DFT results

isolated slab with 6 metal-atom layers built from bulk non-polar Pbcn ZrO<sub>2</sub> in the (001) orientation, indexed on a 5.0 × 5.6 × 5.2 Å cell, with 2 H2O taken up on each face per 28 Å² cell by one-shot HSE06 on r2SCAN+rVV10 orbitals and geometries (remark: the same calculation in r2SCAN+rVV10 missed its lab check; the Pbcn crystal isn't quite a minimum; it may have no barrier to the lower form; rough, as the bare film leaves this phase; only metastable) => integral adsorption energy per H<sub>2</sub>O, starting from the uncovered film (negative for exothermic uptake) -1.454 eV
Rh(CH<sub>2</sub>CHCH)_ads → Rh_ads + CH<sub>2</sub>CHCH_ads on rhodium (111) by RPBE//rev-vdW-DF2 => energy barrier for the surface reaction from the adsorbed initial state 0.63 eV
Mo3Si [Pm-3n], O trapped at a vacancy of Si, O next to 4 Mo, one Mo atom moved from its own site to a site of Si, including the vacancy's formation, O taken from H2O with release of H2, removed Si referred to the pure element by RPBE on rescaled r2SCAN geometries (remark: not checked against measurements) => solution energy without ZPE correction 4.65 eV, E<sub>sol</sub> incl. r2SCAN ZPE 4.45 eV
5-atom Mo cluster on α-SiO<sub>2</sub>(101) (cristobalite) with a surface Cl density of 4.9 nm⁻², lowest form found, unreacted with the surface by PBEsol (remark: the same calculation in r2SCAN+rVV10 missed its lab check; rests on an intact structure that is metastable against reacting with the surface) => energy gain per atom on clustering of isolated adatoms (positive if clustering is favorable) 3.58 eV, detachment energy of one atom to an isolated adatom 4.00 eV, formation energy per atom relative to the bulk metal 3.43 eV, binding energy per atom relative to free atoms (positive = bound) 3.69 eV, fragmentation energy into adsorbed clusters of 3 and 2 atoms 5.39 eV
amorphous InGaZnO4, O atom (bonded to 2 In and 1 Zn; 3.27 Å from the defect) at an O vacancy holding one H (charge -1; as H on metal; the missing O was bonded to 2 Ga and 2 Zn; nearest metals Zn at 2.0 Å, Ga at 2.0 Å, Zn at 2.0 Å, Ga at 2.4 Å and Zn at 3.3 Å) by HSE06 on r2SCAN geometries (remark: such values missed their lab check; a learned potential made the glass; metals trap two of the electrons, and in HSE06 such forms are almost never as stable as charge +1) => ¹⁷O quadrupolar coupling constant C_Q 5.10 MHz
amorphous InZnO_x (In/Zn = 1/3), 13 non-hydroxyl O atoms (those within 4 Å of the defect) at interstitial H (charge -1; as a hydroxyl; nearest metals Zn at 2.4 Å, Zn at 2.4 Å, In at 2.5 Å, In at 2.6 Å and Zn at 3.4 Å) by r2SCAN (remark: not checked against measurements; a learned potential made the glass; it may ionize in a larger cell; metals trap two of the electrons, and in HSE06 such forms are almost never as stable as charge +1; without the cell's charged background, about 0.2 eV higher per unit of positive charge) => average defect-induced change in the initial-state O 1s binding energy of the same atoms -0.07 eV
am-In<sub>2</sub>O<sub>3</sub>, In atom (bonded to 5 O; 3.60 Å from the defect) at interstitial H (charge +1; as a hydroxyl; nearest metals In at 2.6 Å, In at 2.8 Å, In at 2.9 Å, In at 3.2 Å and In at 3.3 Å) by LAK on r2SCAN geometries (remark: such values missed their lab check, which had only other elements; a learned potential made the glass) => ¹¹⁵In nuclear quadrupole coupling constant (C_Q) 276 MHz
monoclinic hafnium(IV) oxide, complex of a F substitutional on O and an O vacancy, charge 0, spin 1/2, on the O site with 4 Hf at a mean 2.20 Å and the O site with 3 Hf at a mean 2.08 Å, about C1 symmetry, nucleus: Hf with 7 O at 2.04 to 2.26 Å, 5.75 Å from the atom with the most spin by DD-PBE0 on HSE06 geometries (remark: hardly checked against measurements for such a metal; the orbital term is left out, and may be large; the isotropic part lacks core polarization) => Hf-177 isotropic HFCC 18.1 MHz, axial hyperfine constant b of hafnium-177 with A∥ = a + 2b -0.44 MHz